Computed values

crystal & case & theory & average Ag–O$_w$ bond distance [angstrom] & number of H-bonds donated to outer-shell waters & number of H-bonds accepted from outer-shell waters \\
\hline
monocation [Ag(H$_2$O)$_4$]⁺ in water solution & tetrahedral, singlet & B3LYP-D4/C-PCM with 12 explicit outer waters & 2.444 & 8 & 4 \\